1. GeSi2O6 (C2), +1% biaxial strain in the (001) plane, other dimensions held: mBJ electron effective mass 0.64 mₑ